Calculated properties

| Crystal | Symmetry | System | Functional | Remark | Result |
|---|---|---|---|---|---|
| CaB3C3 | R32 | - | DFT-r2SCAN | - | volume 12 Å³ per atom |
| Os4Ga2Al2Ge3 | P-4c2, No. 116 | (0 0 1) slab | DFT-r2SCAN | - | work function 4.5 eV |
| Li2BaS2 | I4/mmm, No. 139 | - | r2SCAN+rVV10 | - | magnetic moment 0.0 μB per atom |
| Gd2O3 | R-3c, No. 167 | (11-20) slab | DFT-r2SCAN | - | surface energy 1.3 J/m² |
| MoON | I41md, No. 109 | - | DFT-r2SCAN | - | magnetic moment 0.0 μB per atom |
| AgSe | Pbca, No. 61 | (1 1 1) slab | DFT-r2SCAN | may be polar | surface energy 0.3 J/m² |
| MgCoMo4O8 | F-43m, No. 216 | - | DFT-r2SCAN | - | density 6.34 g/cm³; energy above competing phases 147 meV/atom; cohesive energy 5.58 eV/atom |
| Ca3Al2Ge2 | Immm, No. 71 | - | DFT-r2SCAN | - | volume 25 Å³ per atom |
| Li2YAlS4 | I-42m | - | DFT-r2SCAN | - | calculated least direct gap 2.69 eV |
| BiScO4 | Cmmm, No. 65 | temperature: 300 | DFT-r2SCAN | - | lattice thermal conductivity in its best direction at 300 K by the Boltzmann equation in r2SCAN 33.38 W/(m K); mean lattice thermal conductivity with one isotope of each element at 300 K by the Boltzmann equation in r2SCAN 22.91 W/(m K); share of the heat-carrying phonons' scattering that is by four-phonon collisions at 300 K by the Boltzmann equation in r2SCAN 4.0 %; free path beyond which half of the heat is carried at 300 K by the Boltzmann equation in r2SCAN 55.4 nm; lattice thermal conductivity along a at 300 K by the Boltzmann equation in r2SCAN 15.41 W/(m K); lattice thermal conductivity along b at 300 K by the Boltzmann equation in r2SCAN 19.90 W/(m K) |
| In2GaAlSiTe4 | P1, No. 1 | temperature: 600, bands: hse06, carriers: holes, doping: 19 | strained cells' stresses (r2SCAN+rVV10) | - | longitudinal modulus, as AMSET was given it 64 GPa |
| Re4Al7Ge | P4mm, No. 99 | - | DFT-r2SCAN | - | magnetic moment 0.2 μB per atom |
| NdCr(BO3)2 | R-3, No. 148 | (10-14) slab | DFT-r2SCAN | - | surface energy 0.9 J/m² |
| Cs2Ni2O3 | C2/m, No. 12 | - | DFT-r2SCAN | - | density 4.14 g/cm³; energy above competing phases 196 meV/atom; cohesive energy 3.82 eV/atom |
| MgNb6O16 | P1 | wavelength: 589 | DFT-HSE06 | - | refractive index at 589 nm on HSE06's bands 2.27; birefringence at 589 nm on HSE06's bands 0.195 |
| RuP4 | P21/c, No. 14 | - | DFT-r2SCAN | - | formation energy -0.5 eV per atom |
| Na14Cu7Ti5Sn2O28 | C2/m, No. 12 | - | r2SCAN+U | - | energy above competing phases 33 meV/atom |
| TeSe2 | C2, No. 5 | - | r2SCAN+rVV10 | - | density 5.48 g/cm³; energy above competing phases -5 meV/atom; cohesive energy 2.65 eV/atom |
| MnAlSi | P4/nmm | - | DFT-HSE06 | - | calculated band gap 2.2 eV |
| Tl2In2Ga2Te9 | P-4, No. 81 | (1 0 0) slab | DFT-r2SCAN | - | surface energy 0.2 J/m² |
| Cu2ZnGaSi2P3S3 | P2 | - | r2SCAN+rVV10 | - | formation energy -0.5 eV per atom |
| Mo2AsTe4 | P-3m1 | (0001) surface | r2SCAN+rVV10 | - | surface energy 0.2 J/m² |
| CsGe8H | P21/m, No. 11 | - | DFT-HSE06 | - | calculated least direct gap 0.69 eV |
| Sr4Hf2Ta9Fe10Sb11S4 | I-4m2, No. 119 | - | DFT-r2SCAN | - | density 9.22 g/cm³; energy above competing phases 29 meV/atom; cohesive energy 5.10 eV/atom; states at Fermi level 0.03 per eV per atom |
| MgSnN2 | P4/m, No. 83 | - | DFT-HSE06 | - | formation energy -0.2 eV per atom |
| TaC | P63/mmc, No. 194 | - | r2SCAN, intrinsic part, bands filled at 300 K | - | spin Hall conductivity in r2SCAN with the spin along its own flow 3 ħ/e S/cm; spin Hall conductivity in r2SCAN -472 ħ/e S/cm |
| TeSeO4 | Pbam | - | HSE06+D3 | - | formation energy -0.8 eV per atom |
| Mn3Ni2Zn | C2/m, No. 12 | - | DFT-r2SCAN | - | formation energy -0.2 eV per atom |
| CuInCr4S8 | F-43m | - | DFT-HSE06 | - | calculated band gap 1.8 eV |
| Pb7Sb2F20 | P21/m, No. 11 | - | r2SCAN+rVV10 | - | magnetic moment 0.0 μB per atom |
| wurtzite ZnS | P63mc, No. 186 | gap: G0W0, wavelength: 193, thickness: 500 | r2SCAN with independent particles and G0W0's gap, where absorption reaches 1 per μm | - | photon energy at which absorption reaches 1 per μm 3.71 eV |
| Li2SrSiTe4 | Pnma | - | r2SCAN+rVV10 | - | bulk modulus 22 GPa |